crystal; space group; method; heat of formation [eV per atom]
CaPbLu2O5; P21/m; r²SCAN; -3.1
ordered K0.5Li0.5F; I-42d, No. 122; r²SCAN; -3.0
ThFe2; Fd-3m, No. 227; r²SCAN; 0.1
TlV4O10; C2/m, No. 12; r²SCAN; -2.4
nickel dioxide (NiO2); Cmce, No. 64; r2SCAN+rVV10; -0.9
CuTeI; P4122, No. 91; r2SCAN+rVV10; -0.1
RbCd4Sb3; Cmcm, No. 63; r2SCAN+rVV10; -0.3
LaHfTaO6; Cm, No. 8; PBE; -3.3